Computed values

Formula & Case & Functional & Remark & Result \\
\hline
Hf2Si2O5N2 glass & reaction Si-N + NH3 → Si-NH2 + H-N of one molecule with one Si-N bond, at one 1.78 Å bond picked for a low transition state and for a low product, with the attacked Si bonded to 3 O and 1 N, and the leaving N to 3 Si at angles of 116° and 120° to the bond & r2SCAN+rVV10 & a learned potential made the glass; rough, as the saddle's unstable mode wasn't resolved & zero-point correction to the transition-state energy (relative to the free gas and the empty glass) 0.16 eV \\
a-SiOCN containing 11 at.% H (Si40O40N18C10H14 cell) & reaction Si-O + H2O → Si-OH + H-O of one molecule with one Si-O bond, at one 1.66 Å bond picked as typical, with the attacked Si bonded to 2 O, 1 N and 1 C, and the leaving O to 2 Si at an angle of 120° to the bond & r2SCAN+rVV10 & the glass is a bond-switching model; the attacked bond doesn't fully break & zero-point correction to the transition-state energy (relative to the free gas and the empty glass) 0.01 eV; zero-point correction to the reaction energy (from the free gas and the empty glass) 0.12 eV \\
porous organosilicate glass (SiCOH) with a CH3:Si ratio of 2:3 (Si27C18O45H54 model) & reaction Si-CH3 + H2 → Si-H + CH4 of one molecule with one Si-CH3 bond, at one 1.84 Å bond picked for a low transition state, with the attacked Si bonded to 3 O and 1 C, and the leaving C to 3 H and 1 Si at angles of 109°, 111° and 112° to the bond & r2SCAN+rVV10 & the glass is a bond-switching model; other bonds change too & zero-point correction to the transition-state energy (relative to the free gas and the empty glass) 0.14 eV \\
clean Cu2O(111) surface & ligand transfer O* + SOCl2 → O-SOCl* + Cl*, which hands Cl to a top Cu atom (originally bonded to 1 O), 1.24 nm² cell & r2SCAN+rVV10 & the saddle covers only a later part of the step; the saddle may be that of another motion & zero-point correction to the transition-state energy (relative to the separated reactants) -0.03 eV \\
non-crystalline SiCN hydrogenated to 39 at.% H (cell formula Si36N22C28H54) & reaction Si-N + H2O → Si-OH + H-N of one molecule with one Si-N bond, at one 1.72 Å bond picked as typical, with the attacked Si bonded to 3 N and 1 C, and the leaving N to 1 H and 2 Si at angles of 118° and 128° to the bond & r2SCAN+rVV10 & the glass is a bond-switching model; other bonds change too; rough, as the saddle's unstable mode wasn't resolved; leaves out any barrier to the bond's final parting & zero-point correction to the transition-state energy (relative to the free gas and the empty glass) 0.12 eV \\
amorphous Si4O5N2 & reaction Si-O + H2O → Si-OH + H-O of one molecule with one Si-O bond, at one 1.62 Å bond picked as typical, with the attacked Si bonded to 4 O, and the leaving O to 2 Si at an angle of 128° to the bond & r2SCAN+rVV10 & a learned potential made the glass; the highest of 2 saddles & zero-point correction to the transition-state energy (relative to the free gas and the empty glass) 0.01 eV \\
hydrogenated amorphous silicon carbonitride (SiCN:H) with 21% H (modelled as Si46N32C26H28) & reaction Si-N + H2O → Si-OH + H-N of one molecule with one Si-N bond, at one 1.79 Å bond picked as typical, with the attacked Si bonded to 3 N and 1 C, and the leaving N to 3 Si at angles of 116° and 120° to the bond & r2SCAN+rVV10 & the glass is a bond-switching model; this glass's gap and easiest reactions may be those of defects; the attacked bond doesn't fully break; a higher saddle may lie on the way & zero-point correction to the transition-state energy (relative to the free gas and the empty glass) 0.00 eV \\
amorphous Si2N2O & reaction Si-N + H2O → Si-OH + H-N of one molecule with one Si-N bond, at one 1.75 Å bond picked as typical, with the attacked Si bonded to 4 N, and the leaving N to 3 Si at angles of 109° and 121° to the bond & r2SCAN+rVV10 & a learned potential made the glass; the attacked bond doesn't fully break & zero-point correction to the transition-state energy (relative to the free gas and the empty glass) 0.00 eV; zero-point correction to the reaction energy (from the free gas and the empty glass) 0.15 eV \\